Calculated properties

In-Ga-O in the amorphous phase (In:Ga at. ratio 2:1), O atom (bonded to 2 In and 1 Ga; 2.93 Å from the defect) at an O vacancy holding one H (charge -1; as H on metal; the missing O was bonded to 2 In and 1 Ga; nearest metals Ga at 1.5 Å, In at 2.0 Å, In at 2.6 Å, In at 3.2 Å and Ga at 3.2 Å) | HSE06 on r²SCAN geometries (remark: such values missed their lab check; a learned potential made the glass; it may ionize in a larger cell; metals trap two of the electrons, and in HSE06 such forms are almost never as stable as charge +1) | NQCC C_Q for ¹⁷O: 6.14 MHz
the aqueous cleavage of the Si-As bond of SiH2(OH)-AsH2 (a cluster model of arsenic-doped silicon) by HF with H3O⁺, 3 further explicit waters, etchant at 1 mol/L, its parts already together, associative path | LC-ωPBE-D3(BJ)/SMD//B3LYP-D4 (remark: this method missed its lab check) | ΔG(TS4) vs. separated reactants (Si–As cleavage, 25 °C): 27.4 kJ mol⁻¹ | G_rel of the product complex (25 °C, reference: infinitely separated reactants): -57.3 kJ mol⁻¹
monoclinic HfO2 (P21/c), In on Hf's site next to Ti on Hf's site, charge 0, spin 1/2, about C1 symmetry, nucleus: Ti with 7 O at 1.89 to 2.27 Å, part of the defect, 2.05 Å from the atom with the most spin | DFT-HSE06 (remark: not checked against measurements; a lower, rearranged state exists) | C_Q(⁴⁷Ti): 11.6 MHz | EFG asymmetry parameter η: 0.64
vacancy-compensated Zn-doped Pca2₁ Hf₀.₅Zr₀.₅O₂, Zn on 3.12% of cation sites and vacancies on 1.56% of O sites, (001) film, 0% biaxial strain, Zr₁₆Hf₁₅ZnO₆₃ SQS cell, homogeneous polarization switching via the tetragonal phase | r²SCAN+rVV10 (remark: this method missed its lab check; real films switch at far lower fields) | intrinsic coercive field for forward switching, from the steepest slope of the energy path: 10.9 MV/cm | backward intrinsic coercive field (maximum-slope estimate from the switching path): 10.3 MV/cm
reaction of adsorbed MoO₂Br₂ with adsorbed H to give adsorbed MoO₂Br and adsorbed HBr on Mo(321) pre-covered with 10.8 H atoms per nm², surface cell area 1.11 nm² | harmonic transition-state theory on RPBE//rev-vdW-DF2 (remark: it may split as it lands; a ligand has nearly left the adsorbed molecule; the layer rearranges into a higher form than its reference, and a lower one may exist; close to its periodic image, so may depend on the cell's size; the path's real top is probably higher; only an estimate, as no saddle converged; may be too fast, as any rise to the separated fragments isn't counted) | log10 of the forward rate coefficient in s⁻¹ per surface site at 200 °C, for unit coverages of the reactants: -5.4 | log10 of the forward rate coefficient in s⁻¹ per surface site at 300 °C, for unit coverages of the reactants: -1.9 | log10 of the forward rate coefficient in s⁻¹ per surface site at 400 °C, for unit coverages of the reactants: 0.7
monoclinic zirconia, Al substituting for Zr complexed with Al substituting for Zr, charge -1, spin 1/2, about C1 symmetry, nucleus: Al with 6 O at 1.88 to 2.01 Å, part of the defect, 1.92 Å from the atom with the most spin | DFT-HSE06 (remark: this charge is never the stable one) | quadrupole coupling constant C_Q(²⁷Al): 3.53 MHz | EFG asymmetry parameter η: 0.23 | integrated spin magnetization in the atom's Voronoi volume: -0.007 electrons | integrated s spin density inside the atomic PAW sphere: -0.002 electrons | atomic p spin population ρ_p (PAW sphere): -0.004 electrons | d-orbital spin population in the atom's PAW sphere: -0.001 electrons
amorphous In-Ga-Zn-O (In:Ga:Zn = 10:1:1), O atom (neighbours In at 2.06 Å (which has 5 O), In at 2.11 Å (5 O), In at 2.15 Å (5 O)), quenched structure 5, no defects, broadening of 1 eV, energy axis shifted so the ZnO peak matches experiment | r²SCAN with a full core hole (remark: such values missed their lab check; a learned potential made the glass) | O K-edge XANES onset energy at σ = 0.25 Mb: 530.98 eV | spectral centroid E_c of the oxygen K-edge absorption in the range 528 to 548 eV: 538.38 eV | energy position of peak 1 of 3 in the O K-edge X-ray absorption near-edge structure: 533.5 eV | O K-edge absorption peak energy (2nd of 3 peaks): 538.3 eV | O K-edge XAS peak energy E_peak (3rd of 3): 542.4 eV
amorphous In-Ga-Zn-O (In:Ga:Zn = 5:1:6), O atom (bonded to 1 In and 3 Zn; 2.97 Å from the defect) at interstitial H (charge -1; as H on metal; nearest metals Zn at 1.7 Å, Zn at 1.8 Å, Zn at 2.9 Å, Zn at 2.9 Å and In at 3.1 Å) | DFT-r2SCAN (remark: such values missed their lab check; a learned potential made the glass; usually not the lowest form at this charge) | NQCC C_Q for ¹⁷O: 2.74 MHz | EFG asymmetry parameter η: 0.77
a-GeO₂, reaction Ge-O + NH3 → Ge-NH2 + H-O of one molecule with one Ge-O bond, at one 1.76 Å bond picked as typical, with the attacked Ge bonded to O at 1.76, O at 1.76, O at 1.76 and O at 1.77 Å, and the leaving O to 2 Ge at an angle of 126° to the bond, at the transition state | r²SCAN+rVV10 (remark: a learned potential made the glass; the highest of 2 saddles; a higher saddle may lie on the way) | atoms-in-molecules (AIM) charge on the Ge undergoing attack: 2.38 e | net Bader charge on the departing O: -1.24 e | QTAIM charge of the molecule's N atom: -1.36 e | AIM charge on the hydrogen atom being transferred: 0.58 e
the gas-phase dissociation Ru(MeCp)(NH2) → Ru(MeCp) + NH2 | CCSD(T)//ωB97X-D3(BJ) (remark: not checked against measurements; some of this molecule's thresholds have a large triples correction) | bond dissociation energy D_0: 4.16 eV
SiF₃–SbH₂ cluster model of Sb-doped silicon with its Si–Sb bond cleaved by OH⁻ in aqueous solution, associative attack at 1 molar etchant, with 3 more water molecules included explicitly | DLPNO-CCSD(T)/CBS//B3LYP-D4 plus ωB97M-V/SMD solvation (remark: this method missed its lab check) | G_rel of the reactant complex (RC) at 25 °C, with the infinitely separated reactants set to zero: 36.0 kJ mol⁻¹ | ΔG of the first intermediate (adduct) vs. separated reactants at 25 °C: -59.3 kJ mol⁻¹ | ΔG of TS2 vs. separated reactants (Si–Sb cleavage, 25 °C): -35.1 kJ mol⁻¹ | Gibbs free energy of the second intermediate (bond cleaved, new group on the central atom) relative to the separated reactants at 25 °C: -57.3 kJ mol⁻¹ | Gibbs free energy of intermediate 3 (bond cleaved, new group on the central atom) relative to the separated reactants at 25 °C: -39.1 kJ mol⁻¹ | fourth transition-state free energy with respect to infinitely separated reactants (hydrogen transfer, 25 °C): -27.2 kJ mol⁻¹
amorphous In-Ga-Zn-O (In:Ga:Zn = 2:1:2), 14 O atoms (those within 4 Å of the defect) at an O vacancy holding one H (charge -1; as H on metal; the missing O was bonded to 3 In and 1 Ga; nearest metals Ga at 1.8 Å, In at 2.2 Å, In at 2.4 Å, In at 2.5 Å and Ga at 3.4 Å) | DFT-r2SCAN (remark: not checked against measurements; a learned potential made the glass; it may ionize in a larger cell; metals trap two of the electrons, and in HSE06 such forms are almost never as stable as charge +1; without the cell's charged background, about 0.2 eV higher per unit of positive charge) | mean initial-state O 1s core-level shift (CLS) in binding energy vs. the same atoms without the defect: -0.09 eV
parallel bilayer of PtS₂ sliding from AbC AbC to AbC BcA stacking, atomic planes listed from the bottom, A/B/C for anions and a/b/c for cations | rev-vdW-DF2 (remark: not checked against measurements) | maximum interlayer shear stress for sliding out of AbC AbC stacking: 1201 MPa
aluminum antimonide (AlSb) (F4̄3m, no. 216), Sb_Al at the Al core of the 30° Shockley partial dislocation, Burgers vector 1/6⟨112⟩, line along ⟨110⟩, glide plane (111), core structure: glide set, with its core atoms paired along the line, one defect per 17.5 Å of line | DFT-r2SCAN (remark: this method missed its lab check in Si; includes the potential of a charged line, which depends on the cell) | binding energy to the dislocation (positive = attractive) at a Fermi level 0.14 eV above the VBM: 1.45 eV | binding energy to the dislocation (positive = attractive) at a Fermi level 1 eV above the VBM: 0.83 eV
gallium phosphide (GaP), Mg substituting for Ga complexed with N substituting for P, charge -1, C3v symmetry, local vibrational mode: the 3rd highest of 3, in a phonon gap | DFT-r2SCAN (remark: its lab check passed, but had no case like this) | Δω_harm (²⁴Mg → ²⁶Mg at the defect Mg): -3.0 cm⁻¹
IGZO (InGaZnO₄) (P2/m, no. 10), W substituting for In complexed with an O interstitial, cations ordered, In site, first shell of 6 O with mean distance 2.19 Å, m_tot = 0 μB at q = +3 and 1 μB at q = +2, metastable (not lowest-energy) state at q = +2 | HISS (remark: one charge is never the lowest (negative U)) | mass-weighted atomic displacement between the relaxed +3 and +2 charge states: 3.07 amu^½ Å | peak atomic displacement for the +3/+2 charge-state pair: 0.17 Å
HZO (HfZrO₄) (Pc, no. 7), C substituting for O complexed with Mg substituting for Hf, polar orthorhombic phase, Hf and Zr in alternate (001) planes, charge -1, spin 1/2, on the O site with 2 Hf and 1 Zr at a mean 2.11 Å, about C1 symmetry, nucleus: Hf with 6 O at 2.10 to 2.38 Å and 1 C at 2.21 Å, 2.21 Å from the atom with the most spin | DFT-HSE06 (remark: the isotropic part lacks core polarization) | isotropic hyperfine coupling constant of ¹⁷⁷Hf: 98.3 MHz | axial part (A∥ − A_iso)/2 of the ¹⁷⁷Hf hyperfine tensor: 8.13 MHz
amorphous In-Ga-Zn-O (In:Ga:Zn = 1:2:1), O atom (bonded to 1 In, 2 Ga and 1 Zn at 1.94 to 2.27 Å), pristine structure from quench run 7 | LAK on r²SCAN geometries (remark: such values missed their lab check; a learned potential made the glass) | NQCC C_Q for ¹⁷O: 1.15 MHz
In-Zn-O in the amorphous phase (In:Zn at. ratio 2:1), O atom (bonded to 2 In and 1 Zn at 2.02 to 2.34 Å), pristine structure from quench run 6 | r²SCAN with semicore states (remark: such values missed their lab check; a learned potential made the glass) | NQCC C_Q for ¹⁷O: -5.16 MHz
gaseous InMe2(dmae), name: (2-dimethylaminoethoxo)dimethylindium | binary-encounter-Bethe (BEB) theory on G0W0 levels//ωB97X-D3(BJ) (remark: this method missed its lab check) | peak total electron-impact ionisation cross-section: 26.9 Å²
Hf_Mo in a-MoN, arithmetic mean over sites | DFT-r2SCAN (remark: not checked against measurements; a learned potential made the glass) | E_sub (vs. bulk Hf and bulk Mo): -2.00 eV
clean Pt(111), ordered monolayer of the phosphonic acid C6H7O3P (R-PO(OH)2 → RPO3* + H2, R = phenyl), Γ = 3.75 molecules nm⁻², 1/cell | optB88-vdW on rev-vdW-DF2 geometries (remark: not checked against measurements) | ΔE_rxn per molecule (vs uncoated surface + gas, negative if favourable): -0.31 eV
α-cristobalite SiO2(101) with 4.9 NH2 per nm², band of the free N-H stretch of weakly hydrogen-bonded NH2 bonded to Hf and Si (one mode per cell) at the reacting site after the step N-H* + HfCl4 → N-HfCl3* + HCl, 1.6 nm² cell | DFT-PBEsol (remark: not checked against measurements; one of several forms of this termination; the product may have lower forms) | I_IR per cell (E ⊥ surface): 11 km/mol
bare Si(111), with adatoms and rest atoms (2×2), surface Si atom (bonded to 4 Si, and to S of the adsorbate; level with the adsorbate-free surface's top heavy atom) beside intact adsorbed EtSH, coverage 0.65 per nm² | r²SCAN on r²SCAN+rVV10 geometries (remark: the real surface's full reconstruction is left out; at best metastable, as a reacted form is lower) | ground-state QTAIM charge of Si: 0.14 e | q_Bader(Si) with the core hole (hole charge included): -0.64 e
tungsten mononitride (WN) (Pm3̄m, no. 221), zirconium impurity atoms dissolved, element-rich limits at μ_i = μ_i(pure element) or where a vacancy formation energy reaches zero, other compounds neglected | optB86b-vdW on r²SCAN geometries (remark: not checked against measurements; this route is in doubt) | W-rich equilibrium activation enthalpy of interstitial diffusion, with its most stable site as the zero of energy: 6.32 eV | N-rich equilibrium activation enthalpy of interstitial diffusion, with its most stable site as the zero of energy: 6.72 eV
initially bare (101̄0)-oriented GaN after a surface uptake of 3.0 × 10¹⁴ HBr/cm², 0.99 nm² surface cell | r²SCAN+rVV10 | energy of the highest occupied electronic state in the slab's upper half, with the vacuum level at zero: -6.86 eV | LUMO level of the upper half of the slab relative to vacuum: -3.97 eV
amorphous In₂O₃, In atom (bonded to 5 O; 3.75 Å from the defect) at an O vacancy with one H 3.8 Å away (charge -1; as H on metal; the missing O was bonded to 3 In; the metals nearest to the vacant site are In at 1.8 Å, In at 1.9 Å, In at 2.2 Å, In at 3.5 Å and In at 3.5 Å) | DFT-r2SCAN (remark: such values missed their lab check, which had only other elements; a learned potential made the glass; it may ionize in a larger cell; metals trap two of the electrons, and in HSE06 such forms are almost never as stable as charge +1) | ¹¹⁵In quadrupole coupling C_Q (eQV_zz/h): -377 MHz | EFG asymmetry parameter η: 0.63
a 3-atom Al cluster on bare rutile TiO2(110), lowest form found, unreacted with the surface | r²SCAN+rVV10 (remark: this method missed its lab check; an atom lies within the surface; the lowest form lies wholly beneath the top layer; the intact adatom is only metastable; depends on the slab's thickness) | energy released per atom when isolated adatoms aggregate into the cluster (positive if exothermic): -0.27 eV | detachment energy of one atom to an isolated adatom: -0.72 eV
gaseous ReCl, name: rhenium monochloride | PBE0-D3(BJ)//ωB97X-D3(BJ) (remark: not checked against measurements; includes a large, rough spin-orbit shift; a ground state's spin is unsure; this method's vertical and adiabatic electronic energies are in an impossible order, so at least one is poor) | adiabatic electron affinity (AEA): 1.55 eV
arsenic triselenide (As₂Se₃) (C2/m, no. 12), Nb substituting for As, Wyckoff letter i, multiplicity 4, bonded to 6 Se, mean bond length 2.68 Å | DFT-HSE06 (remark: less sure for a partly filled d or f shell; a charge may not be stable; this method missed its lab check) | charge-state transition level (-/2-) referenced to the VBM: 0.92 eV | charge-state transition level (-/2-) under the CBM: 0.10 eV
bare Cu(111), one impact of a neutral 25 eV Kr atom, incident along the normal, on a line that passes 0.71 Å from Cu at the top and 1.90 Å from Cu at the top, slab at 0 K, depths below the host's highest atom, negative above it | r²SCAN molecular dynamics (remark: one trajectory, not a mean) | projectile depth d(t = 54.4 fs): -0.87 Å | projectile depth d(t = 95.3 fs): -0.84 Å | projectile depth d(t = 175.7 fs): -1.96 Å | projectile depth d(t = 247.4 fs): -3.21 Å | projectile depth d(t = 285.3 fs): -3.88 Å | projectile depth d(t = 355.7 fs): -5.11 Å
tetragonal strontium titanate, Zn substituting for Ti, charge -1, spin 1/2, about C1 symmetry, nucleus: Zn with 6 O at 2.04 to 2.15 Å, part of the defect, 2.15 Å from the atom with the most spin | PBEsol on HSE06 geometries (remark: this charge is never the stable one; some of the distortion may be the host's own) | eQV_zz/h (⁶⁷Zn): 14.5 MHz | integrated spin magnetization in the atom's Voronoi volume: 0.036 electrons